Simulation summary

amorphous Ru50Ti50 with one Ru atom replaced by In (mean over sites) was studied in PBEsol on r2SCAN geometries (remark: not checked against measurements; a learned potential made the glass; sites were chosen for an easy hop of the host's atom), where its impurity–vacancy binding energy with a neighboring V_Ru (positive values mean attraction) equals 0.19 eV.